Within GGA-PBEsol, triclinic Mn2Cd2SSe3 (space group P1, #1) (+2.4% uniaxial strain along [001], other dimensions held) is found to have a CBM effective mass of 0.19 mₑ.

gahnite (zinc aluminate) was studied in HSE06, where its CBM effective mass equals 0.37 mₑ.

C16H10ZnN4S4 (space group C2) was studied in LDA, where its CBM effective mass equals 2.86 mₑ.

Sn3HfO8 (space group C222) was studied in r²SCAN, where its CBM effective mass equals 0.34 mₑ.

tetragonal scheelite bismuth vanadium tetraoxide (-0.8% biaxial strain in the (001) plane) was studied in WC, where its CBM effective mass equals 1.00 mₑ.

Within GGA-PBEsol, orthorhombic WV2O8 (space group Cmm2, #35) (-1% biaxial strain in the (001) plane) is found to have a CBM effective mass of 0.73 mₑ.

Mg4SiGe3P2As6 (space group P1) (+1.5% uniaxial strain along [001], other dimensions held) was studied in GGA-PBEsol, where its CBM effective mass equals 0.11 mₑ.

Within HSE06, 3R-copper aluminum dioxide (-2% uniaxial strain along [0001]) is found to have a CBM effective mass of 0.72 mₑ.

Within HSE06+D3(BJ), triclinic C18H12N4 (space group P-1, #2) is found to have a CBM effective mass of 1.37 mₑ.

Within r²SCAN, orthorhombic Al2InSb3 (space group Imm2, #44) (+0.75% shear strain between [010] and [100]) (remark: doubtful) is found to have a CBM effective mass of 0.17 mₑ.

MgZn7S4Se4 (space group P3m1) was studied in r²SCAN, where its CBM effective mass equals 0.18 mₑ.

Within HSE06+D3, orthorhombic C10H4F2O2S (space group Pnma, #62) (at 6 GPa) (remark: doubtful: the result may have an error that comes from the set-up or the analysis) is found to have a CBM effective mass of 2.25 mₑ.